Calculations on SrEu4Mg (space group P4/mmm) with MACE-MPA-0 (machine-learned potential) yield an elastic constant C44 of 16.69 GPa, a Poisson's ratio (Hill average) of 0.213, a longitudinal speed of sound in a polycrystal of 2.470 km/s, a transverse speed of sound in a polycrystal of 1.492 km/s and an elastic Debye temperature of 141.2 K.